Computed values

1. amorphous In-Ga-Zn oxide (In:Ga:Zn = 4:1:1), O atom (bonded to 2 In and 1 Ga at 1.91 to 2.17 Å), defect-free, quenched sample 5: HSE06 on r²SCAN geometries (remark: such values missed their lab check; a learned potential made the glass) quadrupole coupling C_Q of ¹⁷O 3.29 MHz
2. amorphous In-Ga oxide (In:Ga = 2:1), O atom (bonded to 3 In and 1 Ga; 3.63 Å from the defect) at an O vacancy holding two H (charge 0; as two H on metals; the missing O was bonded to 1 In and 2 Ga; nearest metals Ga at 1.9 Å, Ga at 2.0 Å, In at 2.5 Å, In at 3.1 Å and In at 3.3 Å): HSE06 on r²SCAN geometries (remark: such values missed their lab check; a learned potential made the glass) quadrupole coupling C_Q of ¹⁷O 2.02 MHz
3. amorphous Ga-Zn mixed oxide with a molar Ga-to-Zn ratio of 1:1, O atom (bonded to 2 Ga and 1 Zn at 1.87 to 1.94 Å), defect-free, quenched sample 7: HSE06 on r²SCAN geometries (remark: such values missed their lab check; a learned potential made the glass) quadrupole coupling C_Q of ¹⁷O -3.63 MHz
4. amorphous 1:4:1 indium-gallium-zinc oxide, O atom (bonded to 3 Ga and 1 Zn; 2.60 Å from the defect) at interstitial H (charge -1; as H on metal; nearest metals Ga at 1.6 Å, Zn at 1.8 Å, Ga at 2.8 Å, Ga at 2.9 Å and In at 3.1 Å): r2SCAN (remark: such values missed their lab check; a learned potential made the glass; usually not the lowest form at this charge; includes a lasting rearrangement of the glass) quadrupole coupling C_Q of ¹⁷O -2.44 MHz, field-gradient asymmetry η 0.83
5. amorphous Ga-Zn mixed oxide with a molar Ga-to-Zn ratio of 1:5, O atom (bonded to 4 Zn; 3.48 Å from the defect) at interstitial H (charge -1; as a hydroxyl; nearest metals Zn at 2.5 Å, Zn at 2.5 Å, Zn at 2.6 Å, Zn at 2.6 Å and Zn at 2.9 Å): r2SCAN (remark: such values missed their lab check; a learned potential made the glass; it may ionize in a larger cell; metals trap two of the electrons, and in HSE06 such forms are almost never as stable as charge +1; includes a lasting rearrangement of the glass) quadrupole coupling C_Q of ¹⁷O -3.21 MHz, field-gradient asymmetry η 0.26
6. amorphous In-Ga mixed oxide with a molar In-to-Ga ratio of 1:1, O atom (bonded to 3 In at 2.15 to 2.29 Å), defect-free, quenched sample 8: HSE06 on r²SCAN geometries (remark: such values missed their lab check; a learned potential made the glass) quadrupole coupling C_Q of ¹⁷O 3.76 MHz
7. amorphous 1:2:1 indium-gallium-zinc oxide, O atom (bonded to 1 In, 1 Ga and 1 Zn; 2.90 Å from the defect) at interstitial H (charge -1; as H on metal; nearest metals Ga at 1.6 Å, Zn at 2.6 Å, Ga at 2.8 Å, Zn at 2.9 Å and In at 3.0 Å): r2SCAN (remark: such values missed their lab check; a learned potential made the glass; usually not the lowest form at this charge; includes a lasting rearrangement of the glass) quadrupole coupling C_Q of ¹⁷O 3.18 MHz, field-gradient asymmetry η 0.74
8. amorphous 1:3:6 indium-gallium-zinc oxide, O atom (bonded to 1 In and 2 Ga; 2.00 Å from the defect) at interstitial H (charge +1; as a hydroxyl; nearest metals Zn at 2.3 Å, Ga at 2.5 Å, Ga at 2.6 Å, Zn at 2.7 Å and Ga at 3.1 Å): r2SCAN (remark: such values missed their lab check; a learned potential made the glass) quadrupole coupling C_Q of ¹⁷O 4.05 MHz, field-gradient asymmetry η 0.45
9. amorphous In-Ga-Zn oxide (In:Ga:Zn = 3:1:1), O atom (bonded to 1 In and 3 Zn; 2.96 Å from the defect) at an O vacancy with one H 3.6 Å away (charge -1; as H on metal; the missing O was bonded to 2 In and 1 Zn; the metals nearest to the vacant site are In at 1.6 Å, In at 2.1 Å, In at 2.2 Å, Zn at 2.6 Å and Zn at 3.1 Å): HSE06 on r²SCAN geometries (remark: such values missed their lab check; a learned potential made the glass; it may ionize in a larger cell; metals trap two of the electrons, and in HSE06 such forms are almost never as stable as charge +1) quadrupole coupling C_Q of ¹⁷O -3.57 MHz
10. amorphous 3:2:1 indium-gallium-zinc oxide, O atom (bonded to 1 In, 2 Ga and 1 Zn at 1.85 to 2.32 Å), defect-free, quenched sample 7: r2SCAN (remark: such values missed their lab check; a learned potential made the glass) quadrupole coupling C_Q of ¹⁷O 3.21 MHz, field-gradient asymmetry η 0.17
11. amorphous-phase Ga2O3, O atom (bonded to 3 Ga; 2.26 Å from the defect) at interstitial H (charge +1; as a hydroxyl; nearest metals Ga at 2.4 Å, Ga at 2.4 Å, Ga at 2.5 Å, Ga at 2.5 Å and Ga at 2.6 Å): r2SCAN (remark: such values missed their lab check; a learned potential made the glass) quadrupole coupling C_Q of ¹⁷O 5.13 MHz, field-gradient asymmetry η 0.57
12. amorphous In-Zn mixed oxide with a molar In-to-Zn ratio of 5:1, O atom (bonded to 3 In and 1 Zn; 3.36 Å from the defect) at an O vacancy (charge +2; the missing O was bonded to 3 In; nearest metals In at 1.9 Å, In at 2.0 Å, In at 2.2 Å, In at 3.7 Å and In at 3.9 Å): HSE06 on r²SCAN geometries (remark: such values missed their lab check; a learned potential made the glass) quadrupole coupling C_Q of ¹⁷O -2.66 MHz
13. amorphous In-Zn mixed oxide with a molar In-to-Zn ratio of 2:1, O atom (bonded to 2 In and 2 Zn; 3.69 Å from the defect) at interstitial H (charge -1; as H on metal; nearest metals In at 1.7 Å, Zn at 1.8 Å, In at 2.1 Å, In at 3.3 Å and In at 3.4 Å): r2SCAN (remark: such values missed their lab check; a learned potential made the glass; usually not the lowest form at this charge) quadrupole coupling C_Q of ¹⁷O 2.06 MHz, field-gradient asymmetry η 0.49
14. amorphous In-Zn mixed oxide with a molar In-to-Zn ratio of 1:5, O atom (bonded to 2 In and 2 Zn at 1.95 to 2.37 Å), defect-free, quenched sample 4: HSE06 on r²SCAN geometries (remark: such values missed their lab check; a learned potential made the glass) quadrupole coupling C_Q of ¹⁷O -2.28 MHz
15. underdense amorphous InGaZnO4 of density 5.24 g/cm³, O atom (bonded to 2 In and 2 Ga; 3.74 Å from the defect) at an O vacancy with one H 2.4 Å away (charge -1; as H on metal; the missing O was bonded to 1 Ga and 2 Zn; the metals nearest to the vacant site are Zn at 1.5 Å, Ga at 1.6 Å, Zn at 1.6 Å, Zn at 3.5 Å and Ga at 3.6 Å): r2SCAN (remark: such values missed their lab check; a learned potential made the glass; metals trap two of the electrons, and in HSE06 such forms are almost never as stable as charge +1) quadrupole coupling C_Q of ¹⁷O -2.35 MHz, field-gradient asymmetry η 0.79
16. amorphous Ga-Zn mixed oxide with a molar Ga-to-Zn ratio of 5:1, O atom (bonded to 3 Ga; 3.49 Å from the defect) at an O vacancy with two H 2.7 and 4.2 Å away (charge +2; as one H on metal and a hydroxyl; the missing O was bonded to 3 Ga; the metals nearest to the vacant site are Ga at 2.0 Å, Ga at 2.1 Å, Ga at 2.4 Å, Ga at 2.8 Å and Ga at 3.4 Å): r2SCAN (remark: such values missed their lab check; a learned potential made the glass) quadrupole coupling C_Q of ¹⁷O 5.46 MHz, field-gradient asymmetry η 0.28